{"compound": "Ta11Nb", "space_group": "Cmmm, No. 65", "method": "optB86b-vdW", "D(E) averaged from about 0.4 eV below to about 0.4 eV above EF [states/eV per atom]": 1.348}
{"compound": "Ti5MoBi2", "space_group": "I4/mmm, No. 139", "method": "HSE06", "D(E) averaged from about 0.4 eV below to about 0.4 eV above EF [states/eV per atom]": 0.679}
{"compound": "CaMgGa2Al", "system": "thin (100)-oriented layer, thickness ≈ 11 Å, Sn substituted for the outermost Al", "method": "PBEsol", "workfunction [eV]": 4.0}
{"compound": "CsBrF6", "space_group": "R-3m", "method": "HSE06", "calculated electronic band gap [eV]": 5.4}
{"compound": "Mg4Sc5Au", "space_group": "P4/mmm, No. 123", "system": "silver-on-magnesium substitution (8-fold site), substitution level 1/16", "method": "HSE06", "remark": "doubtful: it includes the strain energy of another functional's geometry", "energy of substitution [eV]": -0.4}
{"compound": "KMgZn3Bi3", "space_group": "R3m, No. 160", "method": "PET-OMat-S (machine-learned potential)", "Debye temperature from elastic wave velocities [K]": 134.3}
{"compound": "CuAgBiO4", "space_group": "P-1", "method": "HSE06", "remark": "doubtful: it includes the strain energy of another functional's geometry", "alloy formation enthalpy from the I41/a parent compounds Cu2BiO4 and Ag2BiO4 [meV/atom]": -18.65}
{"compound": "Cu3SbTe4", "space_group": "I-42m", "system": "(100) surface, 15.1 Å film", "method": "r2SCAN+rVV10", "workfunction [eV]": 5.1}
{"compound": "MnFeGa", "space_group": "I4mm", "system": "Ni substituting for Fe, 20% Ni", "method": "PBEsol+DMFT", "largest long-lived d-shell local moment in the paramagnetic state [μ_B]": 1.039, "max. instantaneous d moment [μ_B]": 2.286}
{"compound": "ε-TiO", "method": "r2SCAN+rVV10", "D(E) averaged from about 0.4 eV below to about 0.4 eV above EF [states/eV per atom]": 0.173}
{"compound": "ordered GaAs0.25Sb0.75", "space_group": "P-4m2, No. 115", "system": "neutral antimony antisite on the gallium site (next to 2 As and 2 Sb), 32 atoms per supercell", "method": "r2SCAN", "calculated HOMO-LUMO gap [eV]": 0.000}
{"compound": "Ni3InSnSe2", "space_group": "R-3m, No. 166", "system": "neutral selenium vacancy, 28 atoms per supercell", "method": "HSEsol", "D(E) averaged from about 0.4 eV below to about 0.4 eV above EF [states/eV per atom]": 0.357}
{"compound": "Ca5Au4Ge", "space_group": "P4/mmm, No. 123", "method": "SOGGA", "D(E) averaged from about 0.2 eV below to about 0.2 eV above EF [states/eV per atom]": 0.574}
{"compound": "Mg4GaSn5", "space_group": "P4/mmm, No. 123", "method": "r2SCAN+rVV10", "calculated electronic band gap [eV]": 0.0}
{"compound": "Rh3CoNi3Al7", "space_group": "P1", "system": "neutral Co-on-Ni antisite (next to 8 Al, 2 Co and 4 Rh), 28-atom cell, from the pure elements", "method": "PBEsol", "ΔEf [eV]": 0.0}
{"compound": "Ca5MgTe4S2", "space_group": "C2/m", "method": "SevenNet-l3i5 (machine-learned potential)", "E_form [eV per atom]": -1.6}